| crystal | system | theory | remark | result |
|---|---|---|---|---|
| Ru(C6H6)(chd)* → Ru(C6H6)* + chd* on the Ru(10-15) surface | chd: 1,3-cyclohexadiene | harmonic transition-state theory on RPBE//rev-vdW-DF2 | the barrier may be too low, as DFT didn't follow the whole path; DFT didn't follow the whole path | 200 °C forward rate constant, log10(k/s⁻¹) 9.3; 300 °C forward rate constant, log10(k/s⁻¹) 10.0; 400 °C forward rate constant, log10(k/s⁻¹) 10.4; log10(k_rev/s⁻¹) at 300 °C, per site at unit coverages -12.2; log10 of the reactive uptake coefficient per gas-surface collision at T = 300 °C 0.0 |
| bare Cu(111) slab | reaction SiH2(NEt2)2 → C8H21N2Si* + H* (by C-H scission; SiH2(NEt2)2 = bis(diethylamino)silane), 1.48 nm² cell | RPBE//r2SCAN+rVV10 | not checked against measurements | adsorbed-product state energy with respect to the isolated reactants 1.49 eV |
| one W atom on free-standing monolayer 1H-NbS2 with one S vacancy in the upper face | - | r2SCAN+rVV10 on rev-vdW-DF2 geometries | not checked against measurements; a trap on the path costs more to leave; from below, a trap on the path costs more to leave; noisy, as this method makes the sheet falsely magnetic | activation energy for passing through the sheet from above, starting from the landing site 1.23 eV; ΔE‡ for upward passage through the sheet, relative to the landing site on the lower face 1.26 eV |
| AlCl3 adsorbed on the hydroxylated (010) surface of β-Ga2O3 bearing 5.8 terminal OH/nm² and 5.8 bridging OH/nm² | coverage 0.73 per nm², intact | rev-vdW-DF2//r2SCAN+rVV10 | not checked against measurements; at best metastable, as a reacted form is lower in r2SCAN+rVV10 | adsorption energy using one-half the total energy of free Al2Cl6 as the zero -1.65 eV |
| reaction Ni(Me-amd)2* → Ni(Me-amd)* + Me-amd* on Al/Ni-terminated NiAl(110) | Me-amd: N,N'-dimethylacetamidinate | r2SCAN+rVV10//rev-vdW-DF2 | the same calculation in rev-vdW-DF2 missed its lab check; the saddle has no imaginary mode on a rigid slab | activation energy from the adsorbed reactant 0.49 eV; transition-state energy relative to the gas-phase reactant -2.96 eV |
| fluorine interstitial defect in amorphous In-Ga-Zn oxide of metal composition In:Ga:Zn = 10:1:1 | at a site where it rests at charge -1 as a fluoride ion, with F bonded to In at 2.03 Å, In at 2.08 Å, Fermi level at the conduction band minimum, against ½F2 | r2SCAN meta-GGA | a learned potential made the glass; not checked against measurements; one site in one model | E^f (q = -1) -2.83 eV |
| CH3C adsorbed on Mo(321) | 1.11 nm² cell | optB88-vdW//rev-vdW-DF2 | - | E_f per adsorbate at 0.9 nm⁻² (average, referenced to CH4(g) and H2(g)) 0.95 eV; E_f per adsorbate at 2.7 nm⁻² (average, referenced to CH4(g) and H2(g)) 0.89 eV; E_f per adsorbate at 4.5 nm⁻² (average, referenced to CH4(g) and H2(g)) 0.88 eV; E_f per adsorbate at 5.4 nm⁻² (average, referenced to CH4(g) and H2(g)) 0.88 eV; E_f per adsorbate at 7.2 nm⁻² (average, referenced to CH4(g) and H2(g)) 1.01 eV; E_f per adsorbate at 9.0 nm⁻² (average, referenced to CH4(g) and H2(g)) 1.23 eV |
| orthorhombic Ni3Sn2 | r2SCAN structure, axes b < a < c | r2SCAN with spin–orbit coupling | - | Sharvin conductance per unit area through the (111) plane 0.503 ×10¹⁵ S/m² |